HfZrInAl (P4mm, no. 99), Ge on the Al site, 1 in 8 by r²SCAN → density of electronic states g(E) within roughly 0.4 eV on either side of the Fermi level 0.605 states/eV per atom
Mg2Sc2Zr (I4/mmm, no. 139) by PET-OMAD-S (machine-learned potential) (remark: without LO-TO splitting) → highest Γ-point phonon frequency 227 cm-1
HgInCl (I4/mmm, no. 139), Zn on the Hg site, 25% Zn by r²SCAN+rVV10 (remark: doubtful: the result may have an error that comes from the set-up or the analysis) → mean dopant–neighbour distance over the 12 closest atoms 3.438 Å
TaNb3Al12 (P2/m, no. 10), Ni on the Al site (site 1 of 6), 1 in 24 by MACE-MPA-0 (machine-learned potential) → substitutional energy 0.88 eV
PdZnIn4 (P4/mmm, no. 123), (101) face, 3.7 Å film by r²SCAN (remark: doubtful) → vacuum work function 4.12 eV
M-type GdTaO4 (C2/c), (110) surface, 4.8 Å film by r²SCAN → E_vac − E_CBM 1.22 eV
La2Ni2O5 (P42/m, no. 84), (110) face, 9.3 Å film by PBEsol+U (remark: doubtful: it includes the strain energy of another functional's geometry) → specific surface energy 1.36 J/m^2
InGaAlP3 (Pm, no. 6), neutral In-on-P antisite (next to 1 Al, 1 Ga and 2 In), 24-atom cell, from the pure elements by HSE (remark: doubtful: it includes the strain energy of another functional's geometry) → E_f 3.60 eV
MnP-type tungsten monophosphide, B on the P site, 1 in 16 by r²SCAN → density of electronic states g(E) within roughly 0.4 eV on either side of the Fermi level 0.409 states/eV per atom
W2GaSi3 (P4mm), neutral W vacancy (next to 4 Ga and 6 Si), 24-atom cell by r²SCAN → density of electronic states g(E) within roughly 0.4 eV on either side of the Fermi level 0.368 states/eV per atom
PtAu2Zn (P4/mmm, no. 123), Ni on the Au site, 1 in 16 by AM05 (remark: doubtful: it includes the strain energy of another functional's geometry) → substitutional energy 0.06 eV
TiW4Si10 (I4/mmm), Al substituting for Si (site 5 of 5), 5% Al by r²SCAN+SOC → density of electronic states g(E) within roughly 0.4 eV on either side of the Fermi level 0.215 states/eV per atom
LaCo2Ga5 (Immm, no. 71), (100) face, 9.9 Å film by MS-B86bl (remark: doubtful: it includes the strain energy of another functional's geometry) → specific surface energy 1.36 J/m^2
Na5HCl2F2 (C2/m, no. 12) by SevenNet-0+D3(BJ) (machine-learned potential) → formation energy from the elements -1.91 eV/atom
Heusler DyAu2In, (110) face, 4.9 Å film by GGA-PBEsol → spin polarization near E_F -79.19 %, maximum local spin moment 4.538 Bohr magnetons
PtCl2Br2 (P-1, no. 2), S on the Br site, 1 in 14 by GGA-PBEsol → total magnetic moment per cell 1 Bohr magnetons, maximum local spin moment 0.708 Bohr magnetons
NbPt2 (Immm, no. 71) by HSE (remark: doubtful: it includes the strain energy of another functional's geometry) → formation energy from the elements -0.86 eV/atom
Zr2TaFe, slab model of the (110) surface, about 9 Å thick by r²SCAN (remark: doubtful) → vacuum work function 4.02 eV
Fe2HfF8 (I-42m), (110) surface, 3.5 Å film by GGA-PBEsol (remark: doubtful: the cell isn't fully relaxed) → net magnetic moment μ 0.73 μB/atom
Sr3MgY3S8 (R-3m, no. 166), Se on the S site (6-fold site), 1 in 16 by r²SCAN → unit-cell parameter a 7.980 Å, c-axis length 20.50 Å, mean dopant–neighbour distance over the 6 closest atoms 2.913 Å, relative change in volume per atom 0.941 %
Zr3MoRu2Si3 (Cm), Hf substituting for Zr (site 1 of 2), 1 in 9 by HSEsol → density of electronic states g(E) within roughly 0.4 eV on either side of the Fermi level 0.222 states/eV per atom
LaCdGa3 (F222, no. 22) by r²SCAN → density of electronic states g(E) within roughly 0.4 eV on either side of the Fermi level 0.313 states/eV per atom
NiCu3 (P4/mmm, no. 123), neutral O interstitial, 32-atom cell by r²SCAN → max. displacement of host atoms 0.174 Å
AgInSn3 (C2/m, no. 12), (001) face, 17.4 Å film by HISS → vacuum work function 4.19 eV
Sn6Si5C (Cm, no. 8), P on the Si site (site 5 of 5), 1 in 15 by r²SCAN+SOC → density of electronic states g(E) within roughly 0.4 eV on either side of the Fermi level 0.152 states/eV per atom
Cu2Ni3Sn2 (Cm, no. 8), (010) face, 5.8 Å film by HISS → calculated energy gap 0.00 eV
Sr2AuBiO6 (C2/m, no. 12), neutral Bi self-interstitial, 50-atom cell by GGA-PBEsol → calculated widest band gap in the vicinity of the Fermi level 0.881 eV, calculated energy gap between occupied and unoccupied states 0.105 eV
LaAuS2 (C2/m, no. 12), (010) face, 9.2 Å film by r²SCAN+D3(BJ) → ionization potential 5.37 eV
MgZnBi, neutral Mg-on-Zn antisite in a sheet, 24-atom cell by DFT-LDA → calculated energy gap between occupied and unoccupied states 0.000 eV
YAuAl (Pnma, no. 62), Ga on the Au site, 1 in 8 by MS0 (remark: doubtful: it includes the strain energy of another functional's geometry) → substitutional energy 1.01 eV
Ga2Al5N7 (Imm2, no. 44), As on the N site (site 1 of 4), 7.14% As by DD-RSH-CAM → calculated widest band gap in the vicinity of the Fermi level 3.130 eV, calculated energy gap between occupied and unoccupied states 3.130 eV
Ba2SrPd9 (C2/m), neutral Pd interstitial, 36-atom cell, from the pure elements by vdW-DF3-opt1 (remark: doubtful: it includes the strain energy of another functional's geometry) → E_f 1.63 eV